Simulation summary

hydroxylated m-HfO2(-111) with 2.3 terminal and 2.3 bridging OH groups per nm², band of the bend of OH bonded to two Hf (the 2nd highest in wavenumber of 4 such; one mode per cell) at the reacting site after the step O-H* + WF6 → O-WF5* + HF, A_cell = 1.3 nm²
functional: PBEsol
remark: such values missed their lab check in r2SCAN+rVV10; the product may have lower forms
harmonic wavenumber: 916 cm-1

otherwise hydrogen-saturated 2×1 silicon (001) surface, band of the rock of GeH3 bonded to Si (mixed with the rock of GeH3 bonded to Ge; motion of the slab's own bonds; 2 modes per cell) at the reacting site after the step Ge2H6(g) → GeH3* + GeH3* (at neighbouring atoms of two dimers in one row (bare Si and bare Ge)), A_cell = 2.4 nm²
functional: r2SCAN+rVV10
remark: the product may have lower forms
mean harmonic wavenumber weighted by IR intensity: 469 cm-1

hydroxylated α-cristobalite SiO2(101) (single silanols, 4.9 OH/nm²), gain peak (mostly the antisymmetric Si-O stretch of O bonded to two Si) in the infrared difference spectrum (after less before, reacting groups only, field normal to the surface, 20 cm-1 line width) of the step O-H* + Si(nPr)Cl3 → O-SiCl3* + C3H8, A_cell = 1.6 nm²
functional: r2SCAN+rVV10
remark: such values missed their lab check in r2SCAN+rVV10; the product may have lower forms
harmonic wavenumber: 1125 cm-1

fluorinated α-Al2O3(1-102), with 8.2 terminal F and 8.2 bridging F per nm², band of the Al-F stretch of F bonded to Al (the lower in wavenumber of 2 such; 9 modes per cell), A_cell = 1.2 nm²
functional: r2SCAN+rVV10
remark: such values missed their lab check in r2SCAN+rVV10
mean harmonic wavenumber weighted by IR intensity: 886 cm-1

β-Si3N4(0001) with 6.0 NH2 and 6.0 NH per nm², loss peak (mostly the scissor of NH2 bonded to Si) in the infrared difference spectrum (after less before, reacting groups only, field normal to the surface, 20 cm-1 line width) of the step N-MoCl4* + NH3 → N-MoCl3(NH2)* + HCl (earlier: MoCl5 binds at N-H and loses Cl as HCl; one surface proton had also moved), 1.5 nm² cell
functional: r2SCAN+rVV10
remark: such values missed their lab check in r2SCAN+rVV10; the product may have lower forms
harmonic wavenumber: 1547 cm-1

4H-SiC in P6_3mc, no. 186, vacancy–H defect pair (V_Si–H_i), 4H polytype, charge -1, C3v symmetry, local vibrational mode: the highest of 3, mainly a stretch of C-H
functional: r2SCAN
remark: the ground state's spin is unsure
harmonic wavenumber: 3018 cm-1
harmonic LVM frequency ω after D-for-H substitution at the defect: 2213 cm-1
harmonic wavenumber for ¹²C → ¹³C isotopic substitution at a site 1.10 Å from the H atom of the defect: 3010 cm-1

clean Ru(0001) surface, band of the torsion of CH3 bonded to Ru and Si (2 modes per cell) at the reacting site before the step Cl* + SiMe3* → SiMe3Cl (earlier: SiMe3Cl dissociates at its bond to Cl), A_cell = 1.0 nm²
functional: r2SCAN+rVV10
remark: such values missed their lab check in r2SCAN+rVV10
mean harmonic wavenumber weighted by IR intensity: 338 cm-1
harmonic wavenumber after deuteration (H → D): 293 cm-1

wurtzite ZnO in P63mc, F on O's site next to N on O's site, charge 0, Cs symmetry, local vibrational mode: the 2nd highest of 4
functional: r2SCAN
remark: its lab check passed, but had no case like this
harmonic wavenumber: 651 cm-1
harmonic mode frequency ω (72-site supercell, Brillouin zone sampled at one point): 653 cm-1
harmonic frequency ω with nitrogen-15 substituted for the defect's nitrogen-14 atom: 633 cm-1

wurtzite AlN in P6_3mc, no. 186, C interstitial (C_i), charge 0, Cs symmetry, local vibrational mode: the only one, mainly a stretch of N-C
functional: RPBE at r2SCAN's lattice
remark: the ground state's spin is unsure
harmonic wavenumber: 1519 cm-1